Computed values

* TaBiO5 (C2/c): DFT (r2SCAN) static dielectric constant 9.2